Relaxed structures from a DFT study of Al on Cd's site at the Te core of the 30° Shockley partial in CdTe (F-43m)

They can include metastable forms and reference structures, such as a clean host or a free molecule. Learned potentials proposed many of the starting structures, and made any amorphous part.

The defect in the dipole's cell (AlCd287Te288, charge +1), relaxed in r2SCAN:
576
Lattice="24.8616 -22.7179 1.0841 23.4425 22.7179 -1.3517 0 0 18.5481" pbc="T T T"
Te 14.398 10.794 -0.657
Cd 33.175 11.862 -0.673
Te 30.516 10.883 -0.556
Te 19.811 7.056 -0.482
Te 27.887 7.084 -0.455
Cd 30.543 8.057 -0.532
Te 22.475 10.844 -0.486
Cd 17.081 11.749 -0.547
Cd 25.152 11.799 -0.49
Te 17.116 14.611 -0.548
Te 25.169 14.639 -0.467
Cd 19.808 15.552 -0.473
Cd 27.846 15.606 -0.514
Cd 27.961 4.254 -0.357
Cd 22.49 8.001 -0.444
Te 19.874 18.405 -0.392
Te 27.891 18.441 -0.43
Cd 22.569 19.373 -0.376
Te 30.876 -0.514 -0.129
Cd 25.52 0.466 -0.138
Cd 33.485 0.514 -0.132
Te 14.753 -0.485 -0.003
Cd 17.415 0.427 -0.004
Te 20.358 -4.255 0.123
Cd 31.104 -3.354 0.11
Cd 23.021 -3.315 0.061
Te 33.914 -8.051 0.244
Te 36.618 -4.216 0.206
Te 17.759 -8.019 0.341
Cd 36.597 -7.102 0.327
Cd 15.01 -3.267 0.366
Cd 12.41 -7.118 0.591
Te 12.383 -4.311 0.625
Cd 39.327 -3.387 0.608
Te 9.728 -8.04 0.719
Cd 7.125 -3.3 0.828
Te 7.243 -0.462 0.939
Te 39.593 -0.508 0.908
Te 47.588 -0.499 0.852
Cd 44.942 0.47 0.914
Cd 4.602 0.498 1.078
Te 4.875 3.329 1.328
Cd 7.585 4.264 1.336
Cd 39.953 4.38 1.322
Te 7.653 7.107 1.446
Te 39.929 7.183 1.403
Cd 37.232 0.758 1.557
Te 37.252 3.513 1.635
Cd 10.373 7.959 1.562
Cd 34.539 8.131 1.624
Te 34.533 10.943 1.637
Cd 13.068 11.777 1.648
Te 13.187 3.012 1.704
Cd 15.843 4.139 1.83
Te 15.753 6.996 1.752
Te 31.902 7.116 1.784
Cd 18.434 7.961 1.829
Te 18.436 10.819 1.778
Te 26.508 10.869 1.827
Cd 21.118 11.769 1.829
Cd 29.177 11.837 1.768
Te 21.149 14.619 1.845
Te 29.187 14.669 1.798
Te 21.276 3.303 1.945
Cd 31.938 4.295 1.868
Te 23.864 7.082 1.88
Cd 26.534 8.033 1.862
Cd 23.832 15.579 1.855
Te 23.891 18.422 1.935
Cd 26.574 19.398 1.896
Te 29.313 3.29 1.969
Cd 23.945 4.245 1.975
Te 18.896 -0.494 2.243
Te 26.871 -0.492 2.193
Te 34.87 -0.504 2.199
Al 13.602 0.358 2.182
Cd 21.539 0.48 2.178
Cd 29.522 0.465 2.175
Cd 24.401 -18.444 2.441
Te 24.384 -4.258 2.384
Te 32.495 -4.274 2.444
Cd 27.054 -3.326 2.376
Te 21.715 -19.418 2.512
Te 24.471 -15.608 2.528
Cd 27.157 -14.659 2.503
Te 27.176 -11.816 2.527
Cd 29.863 -10.889 2.544
Te 21.785 -8.028 2.542
Te 29.851 -8.039 2.499
Cd 24.459 -7.093 2.487
Cd 35.184 -3.374 2.487
Cd 19.034 -3.321 2.455
Cd 19.174 -14.609 2.619
Te 35.249 -11.892 2.629
Cd 21.824 -10.857 2.568
Cd 32.541 -7.137 2.554
Te 16.383 -4.28 2.622
Te 19.143 -11.79 2.661
Te 37.943 -8.066 2.659
Cd 16.421 -7.104 2.677
Cd 13.772 -10.852 2.843
Te 13.752 -8.036 2.903
Cd 40.639 -7.162 2.852
Te 40.695 -4.294 2.924
Cd 8.415 -7.071 3.048
Cd 43.409 -3.367 3.012
Cd 11.146 -3.329 2.967
Te 8.453 -4.242 3.129
Te 11.282 -0.465 3.208
Te 43.592 -0.517 3.222
Cd 40.981 0.515 3.233
Cd 8.595 0.577 3.193
Te 3.274 -0.477 3.387
Cd 0.622 0.481 3.446
Te 41.185 3.319 3.624
Te 8.974 3.353 3.657
Cd 38.591 8.121 3.735
Cd 11.738 4.155 3.916
Te 11.718 7.012 3.897
Te 35.904 7.215 3.933
Cd 35.857 4.42 3.967
Te 14.408 10.819 3.98
Cd 33.183 11.879 3.964
Cd 14.407 7.951 4.065
Cd 30.547 8.065 4.104
Te 30.524 10.892 4.08
Cd 17.092 11.761 4.092
Cd 25.16 11.809 4.147
Te 17.121 14.621 4.089
Cd 27.852 15.616 4.123
Te 17.255 3.304 4.191
Te 33.288 3.32 4.194
Te 19.825 7.082 4.162
Te 27.892 7.089 4.181
Cd 22.505 8.017 4.195
Te 22.481 10.858 4.151
Te 25.175 14.648 4.169
Cd 19.814 15.557 4.165
Te 19.876 18.408 4.245
Te 27.902 18.451 4.201
Te 25.31 3.299 4.305
Cd 19.933 4.246 4.264
Cd 27.964 4.258 4.279
Cd 22.572 19.374 4.261
Te 14.899 -0.407 4.427
Te 22.874 -0.48 4.511
Te 30.874 -0.512 4.51
Cd 17.597 0.506 4.545
Cd 25.528 0.471 4.504
Cd 33.485 0.514 4.506
Cd 28.41 -18.444 4.736
Te 28.422 -4.265 4.707
Cd 31.101 -3.352 4.747
Cd 23.036 -3.311 4.701
Te 25.714 -19.403 4.754
Cd 20.429 -18.431 4.838
Te 28.489 -15.602 4.82
Cd 25.834 -10.874 4.845
Te 25.807 -8.034 4.81
Cd 28.487 -7.109 4.811
Te 20.377 -4.261 4.774
Te 36.618 -4.217 4.841
Te 20.469 -15.602 4.93
Cd 31.186 -14.673 4.855
Cd 23.152 -14.648 4.852
Te 23.153 -11.813 4.885
Te 31.213 -11.823 4.866
Cd 33.917 -10.932 4.946
Te 33.916 -8.061 4.881
Cd 20.44 -7.089 4.866
Cd 15.007 -3.278 4.892
Cd 17.804 -10.855 4.993
Te 17.772 -8.034 4.988
Cd 36.596 -7.104 4.961
Te 15.124 -11.784 5.148
Cd 12.42 -7.075 5.234
Cd 39.327 -3.388 5.243
Te 12.386 -4.253 5.319
Te 9.742 -8.02 5.359
Cd 7.138 -3.282 5.461
Te 39.592 -0.508 5.545
Te 47.586 -0.499 5.487
Te 7.31 -0.445 5.533
Cd 44.94 0.472 5.551
Cd 4.652 0.494 5.691
Cd 12.474 0.354 5.817
Te 4.897 3.327 5.958
Cd 7.614 4.248 6.002
Cd 39.954 4.379 5.959
Te 39.93 7.182 6.04
Te 7.667 7.097 6.086
Cd 37.231 0.758 6.194
Te 13.056 3.18 6.23
Cd 10.389 7.943 6.24
Te 37.253 3.513 6.272
Cd 34.539 8.135 6.26
Te 34.535 10.947 6.272
Cd 13.064 11.787 6.285
Te 15.747 6.979 6.392
Te 31.903 7.118 6.42
Te 18.436 10.818 6.416
Cd 29.173 11.828 6.404
Te 29.174 14.658 6.435
Cd 15.773 4.095 6.482
Cd 31.938 4.297 6.505
Te 23.867 7.08 6.517
Cd 18.42 7.959 6.473
Cd 26.535 8.031 6.499
Te 26.504 10.865 6.463
Cd 21.118 11.77 6.469
Te 21.151 14.621 6.483
Cd 23.834 15.581 6.492
Cd 26.582 19.402 6.531
Te 21.288 3.301 6.599
Te 29.313 3.291 6.606
Cd 23.953 4.244 6.618
Te 23.897 18.425 6.571
Te 26.873 -0.491 6.836
Te 34.87 -0.504 6.837
Cd 21.512 0.47 6.811
Cd 29.522 0.466 6.815
Te 18.863 -0.473 6.882
Te 24.384 -4.255 7.03
Cd 27.055 -3.326 7.018
Te 21.714 -19.416 7.15
Cd 24.4 -18.443 7.078
Cd 27.156 -14.656 7.14
Te 29.851 -8.038 7.135
Cd 24.458 -7.091 7.127
Te 32.495 -4.272 7.08
Cd 35.184 -3.375 7.124
Cd 18.994 -3.305 7.067
Te 24.47 -15.606 7.165
Te 27.176 -11.814 7.164
Cd 21.826 -10.854 7.209
Cd 29.863 -10.887 7.18
Te 21.784 -8.025 7.188
Cd 32.54 -7.134 7.186
Te 16.34 -4.235 7.223
Cd 19.176 -14.613 7.26
Te 35.252 -11.9 7.273
Te 19.147 -11.794 7.305
Te 37.943 -8.059 7.296
Cd 16.414 -7.051 7.289
Cd 13.773 -10.839 7.474
Te 13.756 -8.024 7.535
Cd 40.64 -7.158 7.488
Te 40.695 -4.29 7.561
Cd 43.409 -3.366 7.648
Cd 8.4 -7.086 7.689
Cd 11.062 -3.228 7.657
Te 8.414 -4.266 7.771
Te 43.591 -0.516 7.858
Cd 8.639 0.439 7.891
Cd 40.98 0.516 7.87
Te 3.293 -0.473 7.998
Te 11.231 -0.492 8.114
Cd 0.638 0.479 8.069
Te 8.936 3.283 8.318
Te 41.185 3.32 8.261
Cd 38.589 8.124 8.37
Cd 11.697 4.048 8.564
Cd 35.856 4.42 8.604
Te 11.715 6.953 8.563
Te 35.904 7.216 8.568
Te 14.403 10.82 8.613
Cd 33.178 11.867 8.601
Cd 14.383 7.951 8.688
Cd 30.544 8.058 8.743
Te 30.519 10.884 8.718
Cd 17.087 11.762 8.727
Te 17.121 14.623 8.725
Te 17.214 3.235 8.817
Te 33.287 3.318 8.831
Te 19.819 7.063 8.794
Te 27.889 7.085 8.82
Cd 22.496 8.005 8.829
Te 22.479 10.848 8.788
Cd 25.155 11.802 8.784
Te 25.169 14.641 8.807
Cd 19.813 15.559 8.8
Cd 27.845 15.61 8.761
Te 27.888 18.444 8.843
Te 14.863 -0.543 8.948
Te 25.311 3.296 8.948
Cd 19.868 4.216 8.89
Cd 27.964 4.255 8.919
Te 19.877 18.41 8.88
Cd 22.572 19.377 8.894
Te 22.858 -0.478 9.149
Te 30.873 -0.515 9.149
Cd 25.514 0.466 9.141
Cd 33.483 0.513 9.144
Cd 17.448 0.381 9.229
Te 28.422 -4.267 9.348
Cd 23.012 -3.31 9.336
Te 25.719 -19.405 9.387
Cd 28.416 -18.448 9.362
Te 25.808 -8.033 9.45
Te 20.348 -4.244 9.399
Cd 31.103 -3.356 9.387
Cd 20.429 -18.429 9.478
Te 28.492 -15.604 9.451
Cd 31.187 -14.672 9.484
Cd 23.154 -14.647 9.491
Te 23.154 -11.812 9.525
Te 31.215 -11.821 9.5
Cd 25.836 -10.873 9.485
Te 33.916 -8.049 9.516
Cd 20.425 -7.072 9.502
Cd 28.489 -7.111 9.45
Te 36.619 -4.214 9.479
Te 20.471 -15.6 9.572
Cd 33.913 -10.915 9.575
Cd 17.799 -10.84 9.623
Te 17.757 -8.018 9.605
Cd 36.599 -7.099 9.6
Cd 15.037 -3.236 9.603
Te 15.122 -11.781 9.779
Cd 12.411 -7.081 9.873
Te 12.398 -4.281 9.939
Cd 39.329 -3.385 9.881
Te 9.735 -8.036 9.994
Cd 7.122 -3.287 10.109
Te 47.594 -0.496 10.114
Te 7.232 -0.453 10.213
Te 39.593 -0.506 10.182
Cd 44.946 0.472 10.183
Cd 4.594 0.5 10.345
Te 4.875 3.33 10.601
Cd 7.591 4.256 10.618
Cd 39.953 4.381 10.595
Te 7.658 7.104 10.722
Te 39.929 7.184 10.675
Cd 37.232 0.759 10.832
Cd 10.372 7.978 10.844
Te 13.125 3.183 10.915
Te 37.253 3.514 10.909
Cd 34.537 8.127 10.897
Te 34.531 10.937 10.91
Cd 13.069 11.788 10.922
Te 15.767 7.042 11.02
Cd 29.171 11.828 11.041
Cd 15.781 4.182 11.073
Cd 31.937 4.291 11.143
Te 31.9 7.112 11.058
Cd 18.447 7.984 11.102
Cd 26.53 8.028 11.136
Te 18.443 10.838 11.052
Te 26.502 10.863 11.101
Cd 21.126 11.778 11.104
Te 21.151 14.626 11.119
Te 29.174 14.658 11.072
Cd 23.834 15.582 11.128
Te 21.271 3.301 11.223
Te 29.312 3.287 11.245
Te 23.861 7.079 11.155
Te 23.887 18.424 11.209
Cd 26.57 19.4 11.169
Cd 13.604 0.317 11.256
Cd 23.937 4.242 11.251
Te 18.869 -0.483 11.54
Te 26.86 -0.492 11.475
Te 34.871 -0.505 11.474
Cd 21.511 0.474 11.459
Cd 29.513 0.461 11.452
Cd 24.405 -18.444 11.712
Te 24.372 -4.253 11.663
Te 32.497 -4.278 11.719
Cd 19.005 -3.307 11.728
Cd 27.045 -3.326 11.653
Te 21.718 -19.417 11.785
Te 24.476 -15.608 11.801
Cd 27.165 -14.661 11.776
Te 27.181 -11.818 11.8
Cd 29.869 -10.893 11.82
Cd 21.819 -10.848 11.843
Te 21.774 -8.018 11.82
Te 29.854 -8.043 11.774
Cd 24.45 -7.088 11.763
Cd 32.545 -7.142 11.832
Cd 35.185 -3.376 11.763
Cd 19.172 -14.6 11.896
Te 35.249 -11.874 11.905
Te 19.137 -11.78 11.941
Te 37.945 -8.057 11.934
Cd 16.417 -7.098 11.941
Te 16.365 -4.284 11.883
Cd 13.769 -10.856 12.112
Cd 40.642 -7.156 12.126
Te 13.751 -8.044 12.171
Te 40.697 -4.289 12.198
Cd 8.402 -7.086 12.319
Cd 43.411 -3.364 12.285
Cd 11.109 -3.291 12.281
Te 8.431 -4.266 12.403
Te 43.596 -0.514 12.493
Cd 8.567 0.537 12.516
Cd 40.984 0.516 12.506
Te 11.177 -0.482 12.553
Te 3.263 -0.476 12.655
Cd 0.615 0.482 12.716
Te 8.953 3.338 12.941
Te 41.185 3.321 12.897
Cd 38.591 8.119 13.008
Cd 11.716 4.178 13.16
Cd 35.857 4.418 13.242
Te 11.706 7.039 13.188
Te 35.904 7.214 13.206
Cd 33.176 11.863 13.238
Cd 14.398 7.96 13.33
Te 14.407 10.83 13.256
Te 17.216 3.286 13.429
Te 19.819 7.072 13.434
Cd 30.541 8.055 13.379
Te 22.477 10.85 13.426
Te 30.517 10.881 13.355
Cd 17.091 11.766 13.367
Cd 25.154 11.802 13.421
Te 17.121 14.626 13.364
Te 25.166 14.64 13.444
Cd 19.814 15.559 13.44
Cd 27.843 15.607 13.396
Te 33.288 3.318 13.469
Cd 19.886 4.229 13.526
Te 27.886 7.082 13.456
Cd 22.497 8.008 13.469
Te 19.875 18.41 13.52
Te 27.883 18.441 13.476
Cd 22.57 19.375 13.537
Te 25.303 3.293 13.58
Cd 27.957 4.251 13.554
Te 14.895 -0.502 13.774
Te 22.843 -0.478 13.802
Te 30.874 -0.515 13.782
Cd 25.502 0.464 13.783
Cd 33.484 0.512 13.78
Cd 17.517 0.479 13.853
Te 25.713 -19.404 14.028
Cd 28.409 -18.444 14.008
Te 28.42 -4.267 13.979
Cd 31.1 -3.355 14.02
Cd 23.016 -3.308 13.978
Cd 20.429 -18.429 14.111
Te 28.495 -15.602 14.094
Cd 31.195 -14.679 14.132
Cd 23.153 -14.648 14.123
Te 31.218 -11.827 14.144
Cd 25.834 -10.875 14.116
Te 25.806 -8.035 14.08
Cd 20.425 -7.077 14.144
Cd 28.486 -7.111 14.083
Te 20.353 -4.249 14.055
Te 36.62 -4.218 14.117
Te 20.469 -15.599 14.203
Te 23.152 -11.813 14.155
Cd 33.922 -10.939 14.234
Te 33.919 -8.066 14.16
Cd 36.597 -7.105 14.239
Cd 15.011 -3.284 14.185
Cd 17.798 -10.836 14.272
Te 17.754 -8.014 14.273
Te 15.124 -11.786 14.417
Cd 12.409 -7.102 14.503
Cd 39.328 -3.387 14.518
Te 9.73 -8.039 14.63
Te 12.388 -4.293 14.589
Cd 7.119 -3.299 14.728
Te 7.236 -0.464 14.83
Te 39.594 -0.507 14.818
Te 47.585 -0.498 14.763
Cd 44.939 0.472 14.825
Cd 12.448 0.284 15.047
Cd 4.599 0.501 14.982
Te 4.884 3.329 15.238
Cd 39.954 4.38 15.233
Cd 7.608 4.242 15.269
Te 39.929 7.182 15.315
Te 7.666 7.091 15.373
Cd 37.233 0.757 15.469
Te 13.048 3.136 15.467
Te 37.253 3.512 15.546
Cd 10.394 7.919 15.546
Cd 34.538 8.13 15.534
Te 34.534 10.941 15.547
Cd 13.062 11.779 15.565
Cd 15.744 4.093 15.708
Te 15.741 6.976 15.657
Te 31.901 7.114 15.695
Cd 18.415 7.953 15.741
Te 18.433 10.813 15.69
Te 26.5 10.859 15.738
Cd 21.114 11.766 15.742
Cd 29.168 11.823 15.678
Te 29.17 14.652 15.708
Cd 31.937 4.293 15.779
Te 23.86 7.073 15.792
Cd 26.528 8.024 15.773
Te 21.147 14.617 15.758
Cd 23.831 15.578 15.767
Te 23.891 18.421 15.848
Cd 26.576 19.397 15.808
Te 21.27 3.295 15.86
Te 29.311 3.289 15.88
Cd 23.938 4.235 15.889
Te 26.871 -0.495 16.104
Te 34.871 -0.505 16.11
Cd 21.47 0.465 16.107
Cd 29.52 0.463 16.086
Te 18.81 -0.469 16.207
Te 24.381 -4.258 16.298
Cd 27.052 -3.329 16.289
Te 21.712 -19.417 16.422
Cd 24.398 -18.444 16.351
Te 24.47 -15.607 16.436
Cd 27.157 -14.658 16.41
Te 27.176 -11.816 16.435
Te 29.851 -8.039 16.407
Cd 24.456 -7.093 16.398
Te 32.496 -4.273 16.353
Cd 35.185 -3.376 16.398
Cd 18.984 -3.299 16.359
Cd 19.175 -14.61 16.532
Cd 21.824 -10.856 16.479
Cd 29.862 -10.888 16.452
Te 21.781 -8.027 16.456
Cd 32.541 -7.135 16.461
Te 16.322 -4.216 16.545
Te 35.253 -11.918 16.565
Te 19.144 -11.79 16.577
Te 37.942 -8.065 16.574
Cd 16.403 -7.037 16.589
Cd 13.775 -10.855 16.747
Te 13.755 -8.042 16.805
Cd 40.638 -7.161 16.765
Te 40.694 -4.293 16.836
Cd 43.408 -3.367 16.924
Cd 11.054 -3.228 16.882
Cd 8.397 -7.093 16.956
Te 8.409 -4.274 17.038
Te 43.592 -0.517 17.134
Cd 8.63 0.404 17.137
Cd 40.981 0.515 17.145
Te 3.274 -0.478 17.296
Te 11.224 -0.502 17.393
Cd 0.623 0.479 17.355
Te 41.185 3.319 17.535
Te 8.919 3.251 17.597
Cd 38.591 8.122 17.646
Cd 11.684 3.95 17.786
Te 35.904 7.216 17.843
Cd 35.857 4.42 17.878
Te 11.726 6.869 17.862
Cd 14.379 7.921 17.96
Te 17.202 3.248 18.066
Te 33.288 3.319 18.105
Te 25.308 3.294 18.217
Cd 19.873 4.211 18.156
Te 22.865 -0.484 18.416
Cd 28.408 -18.446 18.64
Te 28.424 -4.267 18.617
Te 25.713 -19.405 18.663
Te 28.484 -15.603 18.728
Te 25.809 -8.036 18.718
Cd 28.489 -7.111 18.721
Cd 20.428 -18.431 18.75
Te 20.47 -15.602 18.841
Cd 31.177 -14.669 18.757
Cd 23.153 -14.649 18.762
Te 23.154 -11.815 18.794
Te 31.211 -11.819 18.776
Cd 25.835 -10.875 18.755
Cd 20.432 -7.083 18.776
Cd 33.911 -10.917 18.853
Cd 17.799 -10.842 18.899
Te 15.122 -11.782 19.058
